Calculated properties

Q: What does r2SCAN give for a regular Si-Ge bond near the interface of SiO2 on Ge(001) (0.2 Å into the amorphous SiO2 from interface 2, total charge 0, reaction: Si-Ge + H2O → Si-OH + H-Ge) (remark: one path at one site in one model; not checked against measurements)?
A: The forward barrier is 0.96 eV, the reverse barrier is 1.01 eV and the reaction energy (final less initial state) is -0.06 eV.

Task: estimate the result of a mean-field microkinetic model on RPBE//rev-vdW-DF2 (worse than guessing on published processes) for thermal ALD of CuAl on Al/Cu-terminated η2-CuAl(001) (axes b < c < a) from [CuCl]3, then AlCl3, then H2 (doses: 10 Pa for 2 s then 100 Pa for 10 s then 100 Pa for 10 s, with 5 s purges) (remark: this model missed its lab check; growth may be false or begin too cold, as the functionals may put it too far downhill; growth from the precursor alone may be false; saturation is unsure, as dense layers rebuild the surface; self-limited growth, off the film's composition).
Answer: net Al growth per cycle (400 °C) 0.00 atoms/nm² and net Cu growth per cycle (400 °C) 0.35 atoms/nm²

Task: estimate the r²SCAN ΔSCF on r²SCAN+rVV10 geometries result for an O atom (bonded to C, and to Zr of the surface; O-C 1.27 Å, O-surface Zr 2.22 Å) of intact adsorbed dicobalt hexacarbonyl tert-butylacetylene on clean ($\bar{1}$11) face of ZrO$_2$ in the monoclinic phase (surface concentration Γ = 0.75 nm⁻²) (remark: not checked against measurements; at best metastable, as a reacted form is lower).
Answer: core-level O 1s binding-energy shift (relative to O bonded to C in gaseous CCTBA) -3.30 eV, initial-state part of the O 1s shift (relative to O bonded to C in gaseous CCTBA) -2.03 eV and final-state (screening) part of the O 1s shift (relative to O bonded to C in gaseous CCTBA) -1.27 eV

Task: estimate the r2SCAN result for 3C-SiC (F-43m) with Tl on 6.25% of the C sites (3.0×10²¹ cm⁻³) (periodic array of neutral dopants, at the undoped r2SCAN lattice, no spin-orbit coupling) (remark: not checked against measurements; the valence band edge is ill-defined).
Answer: shift on doping of the lowest level into which the valence band edge splits (majority spin) -0.569 eV, spectral weight of the lowest level into which the valence band edge splits (majority spin) 68 %, shift on doping of the second-lowest level into which the valence band edge splits (majority spin) 1.992 eV and spectral weight of the second-lowest level into which the valence band edge splits (majority spin) 23 %